First-principles data

CdHgPCl (#25), (010) biaxial strain, ε = +2.4% by r2SCAN+rVV10 -> me* 0.21 mₑ
ordered Ge0.25Si0.75O2 (#5), ε_[010] = -1%, uniaxial by optB88-vdW -> me* 0.57 mₑ
ordered Na0.5Li0.5Se (#156) by LAK -> me* 0.38 mₑ
tetragonal CaTiO3 perovskite, ε_[110] = -3%, uniaxial by PBEsol (remark: doubtful) -> me* 0.83 mₑ
Ga2Al2SbAs3 (Fmm2), +5.4% shear strain between [001] and [010] by PBEsol -> me* 0.13 mₑ
IrNbS (#31) by PBEsol -> me* 0.61 mₑ
rock-salt RbBr (#225), P = 2 GPa by PW91+SOC -> me* 0.36 mₑ
WMoS3Se (#156), ε_[1-100] = +3%, uniaxial by PBE+D3(BJ) -> me* 0.75 mₑ
LaAlO3 (#140) by r2SCAN -> me* 0.56 mₑ
Li2TaNbO6 (R3), -3% uniaxial strain along [0001], other dimensions held by optB88-vdW (remark: doubtful) -> me* 1.57 mₑ
Ga2Si2O7 (#227), P = 6 GPa by PBE -> me* 0.29 mₑ
CsLuC2O6 (C2/c), -2% uniaxial strain along [100] by PBE -> me* 1.01 mₑ
MoS2, 2D sheet by LDA -> me* 0.46 mₑ
GaB2N2P (P3m1), at 15 GPa by LDA -> me* 0.40 mₑ
ordered Hf0.5Zr0.5O2 (#59), (001) biaxial strain, ε = -3% by revTPSS -> me* 1.03 mₑ
HfSiC2 (#160), uniaxial strain ∥ [1-100]: +1.5%, transverse dimensions constant by PBEsol (remark: doubtful) -> me* 0.47 mₑ
Na3WN3 (Cc), +1.5% biaxial strain in the (010) plane, other dimensions held by r2SCAN -> me* 0.73 mₑ
ordered Sn0.5Ge0.5O2 (#31), ε_[100] = +2%, uniaxial by PBEsol -> me* 0.18 mₑ
Sc7InN8 (C2/m) by LDA -> me* 0.27 mₑ
InGaScAlO6 (#8), (001) biaxial strain, ε = +0.75% by PBE -> me* 0.33 mₑ
HfZrGe2O8 (#38) by LDA -> me* 0.26 mₑ
Si2GeO6 (#5) by PBEsol -> me* 0.52 mₑ
Y2TaNbO8 (#5), (001) biaxial strain, ε = +2% by PBE (remark: doubtful) -> me* 3.29 mₑ
cubic LiNbO3 by BLYP (remark: doubtful: the differences between the cells may be largely numerical noise or rounding) -> me* 0.40 mₑ